DFT results

PET-MAD-S 1.6 (machine-learned potential) gives Mo$_{4}$AlRuN$_{2}$ [No. 187] (superlattice with 1/1 periodicity) a shear modulus (VRH average) of 112.5 GPa, an E$_{Hill}$ of 291.1 GPa, a single-crystal elastic constant C11 of 387.4 GPa, a single-crystal elastic constant C12 of 138.2 GPa, a single-crystal elastic constant C13 of 142.5 GPa and a single-crystal elastic constant C33 of 518.1 GPa. PET-MAD-S 1.6 (machine-learned potential) predicts that Nb$_{5}$Ag [No. 65] has a shear modulus (VRH average) of 33.56 GPa, an E$_{Hill}$ of 93.28 GPa, a largest normal-mode wavenumber at the simulation cell's Brillouin-zone center of 212.4 cm^-1, a ν$_{VRH}$ of 0.390, a polycrystalline longitudinal sound velocity of 4.587 km/s and a transverse acoustic velocity v$_{T}$ in polycrystalline form of 1.948 km/s. PET-OMat-S (machine-learned potential) gives Fe$_{2}$RbSe$_{2}$ [No. 139] a shear modulus (VRH average) of 18.56 GPa, an E$_{Hill}$ of 43.53 GPa, a single-crystal elastic constant C11 of 40.88 GPa, a single-crystal elastic constant C12 of 3.69 GPa, a single-crystal elastic constant C13 of 17.27 GPa and a single-crystal elastic constant C33 of 46.59 GPa. PET-OMAD-S+D3(BJ) (machine-learned potential) predicts that SrCaMo$_{2}$O$_{8}$ [No. 2] (superlattice with 2/2 periodicity) has a shear modulus (VRH average) of 35.38 GPa, an E$_{Hill}$ of 92.54 GPa, a ν$_{VRH}$ of 0.308, a polycrystalline longitudinal sound velocity of 5.204 km/s, a transverse acoustic velocity v$_{T}$ in polycrystalline form of 2.743 km/s and a Θ$_{D}$ (elastic) of 386.6 K. MACE-MPA-0 (machine-learned potential) gives Co$_{3}$Ni$_{3}$Cu$_{2}$ [No. 31] (superlattice with 2/2 periodicity) a shear modulus (VRH average) of 79.16 GPa, an E$_{Hill}$ of 206.7 GPa, a ν$_{VRH}$ of 0.306, a polycrystalline longitudinal sound velocity of 5.628 km/s, a transverse acoustic velocity v$_{T}$ in polycrystalline form of 2.976 km/s and a Θ$_{D}$ (elastic) of 443.4 K. PET-OMAD-S (machine-learned potential) predicts that HfZrSiGeSe8 [I-4] (1 + 1 superlattice) has a shear modulus (VRH average) of 25.08 GPa, an E$_{Hill}$ of 68.35 GPa, a single-crystal elastic constant C11 of 141.3 GPa, a single-crystal elastic constant C12 of 61.77 GPa, a single-crystal elastic constant C13 of 54.86 GPa and a single-crystal elastic constant C33 of 123.5 GPa. DFT (PBEsol) predicts that Pb2SeS [P4/nmm] (2 + 2 superlattice) has a shear modulus (VRH average) of 31.14 GPa, an E$_{Hill}$ of 78.85 GPa, a ν$_{VRH}$ of 0.266, a polycrystalline longitudinal sound velocity of 3.484 km/s, a transverse acoustic velocity v$_{T}$ in polycrystalline form of 1.967 km/s and a Θ$_{D}$ (elastic) of 216.8 K. DFT (r2SCAN) predicts that AlGaN$_{2}$ [No. 160] (superlattice with 2/2 periodicity) has a shear modulus (VRH average) of 122.4 GPa, an E$_{Hill}$ of 306.2 GPa, a ν$_{VRH}$ of 0.251, an empirical Vickers hardness estimate of 18.48 GPa, a polycrystalline longitudinal sound velocity of 8.810 km/s and a transverse acoustic velocity v$_{T}$ in polycrystalline form of 5.082 km/s. In experiments on PbSe (Fm-3m), the shear modulus is 25.3 GPa (rock salt, ultrasonic sound velocity), the Young's modulus is 66.9 GPa (clausthalite), the C11 is 123.7 GPa (rock salt, 298 K), the C12 is 19.3 GPa (rock salt, 298 K), the C44 is 15.9 GPa (rock salt, 298 K) and the Poisson's ratio is 0.28. DFT (r2SCAN) gives rock-salt PbSe a shear modulus (VRH average) of 29.52 GPa, an E$_{Hill}$ of 74.42 GPa, a single-crystal elastic constant C11 of 128.3 GPa, a single-crystal elastic constant C12 of 13.44 GPa, a single-crystal elastic constant C44 of 18.26 GPa and a ν$_{VRH}$ of 0.260. PET-OMat-S (machine-learned potential) predicts that ScInTe$_{2}$ [No. 160] has a shear modulus (VRH average) of 18.05 GPa, an E$_{Hill}$ of 45.40 GPa, a single-crystal elastic constant C11 of 50.58 GPa, a single-crystal elastic constant C12 of 18.20 GPa, a single-crystal elastic constant C13 of 20.45 GPa and a single-crystal elastic constant C33 of 63.50 GPa. In the lab, MgO (Fm-3m) shows a Young's modulus of 303.4 GPa (ceramic). In the lab, MgO (periclase, Fm-3m) shows a shear modulus of 130 GPa (298 K). optB86b-vdW predicts that B4 MgO has a shear modulus (VRH average) of 44.34 GPa, an E$_{Hill}$ of 117.9 GPa, a single-crystal elastic constant C11 of 195.2 GPa, a single-crystal elastic constant C12 of 101.3 GPa, a single-crystal elastic constant C13 of 95.73 GPa and a single-crystal elastic constant C33 of 114.3 GPa. SevenNet-0 (machine-learned potential) predicts that wolframite-type MgMoO4 [P2/c] has a shear modulus (VRH average) of 39.80 GPa, an E$_{Hill}$ of 107.5 GPa, a ν$_{VRH}$ of 0.350, a polycrystalline longitudinal sound velocity of 6.206 km/s, a transverse acoustic velocity v$_{T}$ in polycrystalline form of 2.980 km/s and a Θ$_{D}$ (elastic) of 443.5 K.